Calculated properties

At the optB88-vdW level, AsP in P2/m, monoclinic (remark: doubtful) shows an average Fermi velocity of 4.803 10⁵ m/s.

According to r²SCAN, GaLa₂Pd in P4/mmm, tetragonal has an average Fermi velocity of 4.077 10⁵ m/s.

According to HSE06, Ti2MoNi in P4/mmm (remark: doubtful) has an average Fermi velocity of 4.350 10⁵ m/s.

According to LDA, CoMoTiV in F4̄3m, cubic (remark: doubtful) has an average Fermi velocity of 2.419 10⁵ m/s.

According to r²SCAN+SOC, RhV₂W in P4/mmm, tetragonal (remark: doubtful) has an average Fermi velocity of 2.415 10⁵ m/s.

At the LDA level, L1₂-ordered AgPt₃ (remark: doubtful) shows an average Fermi velocity of 3.935 10⁵ m/s.

According to r²SCAN, TaB in Cmcm (remark: doubtful) has an average Fermi velocity of 6.347 10⁵ m/s.

At the v2-sregTM level, AlInScY in F4̄3m, cubic (remark: doubtful) shows an average Fermi velocity of 3.233 10⁵ m/s.

According to PBEsol, Np in P4/nmm (remark: doubtful) has an average Fermi velocity of 2.164 10⁵ m/s.

According to PBEsol, CaNiSrZn in R3m, rhombohedral (remark: doubtful) has an average Fermi velocity of 3.996 10⁵ m/s.

At the optB88-vdW level, HfRhRuZr in F4̄3m, cubic (remark: doubtful) shows an average Fermi velocity of 3.888 10⁵ m/s.

At the LDA level, CuSr in R3̄m, rhombohedral (remark: doubtful) shows an average Fermi velocity of 4.424 10⁵ m/s.